Computed values

crystal & system & functional & remark & result \\
\hline
Sn(NMe2)4 adsorbed on Ge(100)-(2×1), with one H on each dimer atom & coverage 0.78 per nm², intact & rev-vdW-DF2//r²SCAN+rVV10 & not checked against measurements; at best metastable, as a reacted form is lower in r2SCAN+rVV10 & adsorbate binding energy E_b (more negative = stronger binding) -0.61 eV \\
CH₂CHCH₂-precovered Ir(111) (2.9 CH₂CHCH₂ per nm²) with adsorbed CH₃CH₂OH & 1.03 nm² cell & RPBE//rev-vdW-DF2 & the same calculation in rev-vdW-DF2 missed its lab check on clean surfaces & adsorption energy ΔE_ads (exothermic negative) 0.37 eV \\